First-principles data

| formula | case | theory | remark | harmonic wavenumber (intensity-weighted mean) [cm-1] |
|---|---|---|---|---|
| hydroxylated α-cristobalite SiO2(101) (single silanols, 4.9 OH/nm²) | band of the antisymmetric Si-O stretch of O bonded to Mg and two Si (mixed with the bend of OH bonded to Si; 2 modes per cell) at the reacting site before the step Mg-O-H* + Hf(NMe2)4 → Mg-O-Hf(NMe2)3* + HNMe2 (earlier: MgCp2 binds at O-H and loses Cp as CpH, then H2O replaces the grafted group's Cp with OH, releasing CpH), in-plane cell area of 1.6 nm² | rev-vdW-DF2 | such values missed their lab check in r2SCAN+rVV10; other bonds also changed, which the equation doesn't show | 955 |